MoAsP in No. 12 by WC -> D(E) averaged from about 0.2 eV below to about 0.2 eV above EF 0.377 states/eV per atom
BaMgS2O8 in R-3 by G0W0+BSE -> Eb (lowest direct exciton) 1.230 eV, spectral position of the lowest-energy bright exciton 8.472 eV, BSE refractive index at 589 nm 1.652